DFT results

Crystal	Space group	Method	Remark	Formation energy [eV/atom]
TlYSSe	P-6m2	PET-MAD-S 1.6 (machine-learned potential)	-	-1.70
Zn$_2$CdMgSe$_4$	P3m1	r2SCAN+D3(BJ)	-	-0.94
Li$_2$CsP	R-3m	DFT (LDA)	doubtful: it includes the strain energy of another functional's geometry	-0.58
Ir$_2$LaB$_2$N	I4/mmm	hybrid DFT (HSE06)	-	-1.06
InAuNi$_2$	P4/mmm	DFT (PBEsol)	-	-0.13
Nb2Ti2CN	Pm	r2SCAN+D3(BJ)	-	-1.00
SnPb$_5$Se$_3$Te$_3$	P3m1	DFT (PBEsol)	-	-0.43
SrS$_4$	P2/m	hybrid DFT (HSE06)	doubtful: it relaxed to a cell whose proportions differ from the given one's by over 8%	-0.64
Cu$_8$Ni$_3$Co	P-3m1	DFT (PBEsol)	-	0.04
ordered GaP$_{0.75}$As$_{0.25}$	P3m1	DFT (r2SCAN)	-	-0.49
In$_2$Pb$_3$O$_5$Se	P4/mmm	DFT (PBEsol)	-	-1.08
B$_4$PAs$_2$Sb	Pmm2	DFT (r2SCAN)	-	-0.04